Calculated properties

r2SCAN+U+rVV10 run on CsTiBr3 (C2/m) finished: maximum sphere-projected spin moment = 1.67 μ_B